Within r²SCAN, EuBeSbO5 [C2/c] is found to have a calculated Eg^dir of 0.65 eV.
Within PBE, ReO2 [No. 60] is found to have a formation energy of -1.46 eV per atom. In the lab, it shows a formation enthalpy of -449 kJ/mol (orthorhombic, 298 K).
Rh2PtO4 [No. 164] was studied in r²SCAN, where its density equals 9.23 g/cm3, its decomposition energy (negative if stable) equals 104 meV per atom, its atomization energy per atom equals 4.71 eV per atom and its density of states at the Fermi energy equals 0.53 per eV per atom.
Within diffusion Monte Carlo on cohesion (with LDA's fixed nodes), Sb2O5 [No. 15] is found to have a DMC cohesive energy of 4.29 eV per atom. In experiments on it, the cohesive energy is 4.2 eV per atom.
double perovskite InBa2SbO6 (spin polarization neglected) was studied in r²SCAN, where its density equals 7.08 g/cm3 and its atomization energy per atom equals 5.02 eV per atom. Measurements on InBa2SbO6 (tetragonal) find a density of 7.33 g/cm³.
Within r²SCAN, Ca2AsI [No. 166] (spin polarization neglected) is found to have a G-modulus of 22 GPa and a tensile modulus of 53 GPa.
Within HSE06, BaBiTaO6 [P-6c2] is found to have a calculated bandgap of 2.76 eV.
Within r²SCAN, Ta3B8 [No. 191] is found to have a density of 9.92 g/cm3, an atomization energy per atom of 7.26 eV per atom and a density of states at the Fermi energy of 0.23 per eV per atom.
ClO2F3 [No. 44] was studied in r2SCAN+rVV10, where its density equals 2.23 g/cm3, its decomposition energy (negative if stable) equals 244 meV per atom and its atomization energy per atom equals 1.88 eV per atom.
Within r²SCAN, Be3Ru2Ni [No. 194] is found to have a maximum magnetic moment on an individual atom of 0.20 μ_B, a spontaneous magnetization of 0.08 T, a Fermi-level spin polarization magnitude of 5 % and an energetic preference for ferromagnetism over the lowest-lying alternative ordering of 1 meV per magnetic atom.
Within RPBE, MnSmB2 [No. 62] (compare: mixture) (remark: 4f moments left out) is found to have a highest RPBE on-site magnetic moment of 2.16 μ_B.
Within r2SCAN+D4, LaTeI [No. 62] is found to have a total magnetic moment per atom of 0.00 Bohr magnetons per atom.